Crystal, Symmetry, Case, Method, Density of electronic states g(E) within roughly 0.4 eV on either side of the Fermi level [states/eV per atom]
Ba4Ag3Ga, "Pmm2, orthorhombic", "neutral Ba vacancy defect (next to 5 Ag and 2 Ga), 32-site supercell", mBEEF, 0.783